compound, space group, case, functional, remark, result
Rb₂TaSCl₅, #107, "neutral Ta monovacancy (V(Ta)), 36-atom cell", PBEsol, -, total spin magnetic moment of the cell 1 μB; largest local spin magnetic moment μ_spin 0.399 μB
ordered CdIn₀.₅Al₁.₅O₄, #8, "Cd-site Au (Au(Cd)) (site 2 of 2), 1 in 4", LDA, -, total spin magnetic moment of the cell 1 μB; largest local spin magnetic moment μ_spin 0.346 μB
fluorite PuO₂, -, "O-site N (N(O)), 1 in 16", HSE06, -, total spin magnetic moment of the cell 31 μB
ordered In₀.₈₇₅Ga₀.₁₂₅Se, -, "neutral In monovacancy (V(In)) (site 1 of 3) in a sheet, 32-atom cell", r2SCAN+D3(BJ)-ATM, doubtful, total spin magnetic moment of the cell 0.333 μB; largest local spin magnetic moment μ_spin 0.045 μB
CsCaI₃, #63, "I-site Te (Te(I)) (5-fold site), 1 in 18", BEEF-vdW, -, total spin magnetic moment of the cell 1.002 μB; largest local spin magnetic moment μ_spin 0.421 μB
LiF₂H, #166, "F-site S (S(F)), 1 in 16", PBEsol, -, total spin magnetic moment of the cell 1 μB
HfV₂O₇, #205, "vanadium-site Zr (Zr(V)), 1 in 8", r2SCAN+rVV10, -, total spin magnetic moment of the cell 1 μB; largest local spin magnetic moment μ_spin 0.137 μB
RbFeS2O8, P-3, "neutral Fe interstitial, 36-atom cell", r2SCAN+rVV10, not the ground state, total spin magnetic moment of the cell 17 μB